HfNbTi2O8 (Cm), +0.8% biaxial strain in the (100) plane
functional: DFT-PBEsol
ΔE vs. the undeformed cell: 1.285 meV atom⁻¹
half-trace of the in-plane stress tensor (compression negative): 2.188 GPa

orthorhombic ReRu2Si2Y (Cmmm), +2% uniaxial deformation along [100]
functional: DFT-PBE
remark: doubtful
average DOS within approximately ±0.2 eV of the Fermi level: 0.816 states/eV per atom

Cu3Au-type InLa3, biaxially strained by -2% in the (110) plane
functional: DFT (r2SCAN)
average DOS within approximately ±0.2 eV of the Fermi level: 1.327 states/eV per atom
ΔE vs. the undeformed cell: 5.831 meV atom⁻¹
half-trace of the in-plane stress tensor (compression negative): -1.549 GPa

1T-S2Ta, -0.5% uniaxial deformation along [1-100]
functional: PBE+D3(BJ)
lowest ω_opt(Γ) (< 0 if imaginary): 228.8 cm^-1

NaTl-type LiCd (Fd-3m)
functional: PET-MAD-S 1.6 (machine-learned potential)
bulk elastic modulus: 41 GPa

tetragonal CoFe2Pd (P4/mmm)
functional: DFT-PBEsol
average DOS within approximately ±0.2 eV of the Fermi level: 0.708 states/eV per atom
mean Fermi velocity ⟨v_F⟩: 3.414 10⁵ m/s
spin polarisation of the electronic states near the Fermi level: -58.58 %
maximum atom-resolved spin moment: 2.878 μ_B

Zr3CN2 (P-3m1), +0.75% uniaxial strain along [1-100]
functional: MACE-MPA-0 (machine-learned potential)
V/N: 12.5 Å3/atom

LaScBiAlO6 (R3), -2.4% uniaxial strain along [1-100]
functional: DFT-PBE
V/N: 13.3 Å3/atom

orthorhombic Fe2Mn (Fmmm), biaxially strained by -3% in the (001) plane
functional: MEAM (force field)
V/N: 11.4 Å3/atom

Zr2MoWFe8 (P3m1)
functional: PET-OMat-S (machine-learned potential)
lowest ω_opt(Γ) (< 0 if imaginary): 59.05 cm^-1

orthorhombic AlTi (Pnma)
functional: PW91
theoretical bandgap energy: 0.00 eV
experiment: AlTi (phase not stated): band gap 0 eV (metallic, no gap)

rhombohedral NaNbO3 (R3m), (0001) biaxial strain, ε_∥ = +1.5%, ε_⊥ = 0
functional: DFT-PBE
remark: doubtful
average nearest-neighbor distance: 2.025 Å

α-quartz GeO2 (P3221)
functional: r2SCANh
theoretical bandgap energy: 5.02 eV
experiment: band gap 6.6 eV (hexagonal, quartz type)

monoclinic Al3InO6 (Cm)
functional: SevenNet-l3i5 (machine-learned potential)
lowest ω_opt(Γ) (< 0 if imaginary): 84.80 cm^-1

trigonal Al2CHf4N (P-3m1), (0001) biaxial strain, ε_∥ = +1.5%, ε_⊥ = 0
functional: DFT (r2SCAN)
average DOS within approximately ±0.2 eV of the Fermi level: 0.339 states/eV per atom

rhombohedral CaMo6S8 (R-3), -1.6% uniaxial deformation along [0001]
functional: PET-OMat-S (machine-learned potential)
V/N: 18.7 Å3/atom